Calculations on interstitial H in a TiN(111)/a-HfO2/TiN(111) stack with an excess of 5.2 O per nm² (interface 1, 8.9 Å from the electrode's outer plane, in the amorphous HfO2 film, 8.6×10¹³ /cm²) with hybrid DFT (HSE06) (remark: one site in one model; the defect moves or rebonds away from this site; includes a wider rearrangement of the stack; includes a false magnetism of the electrode; far spins add noise; only one void was searched; not checked against measurements) yield a formation energy with EF at the electrode Fermi level, relative to H2 molecules of -1.88 eV.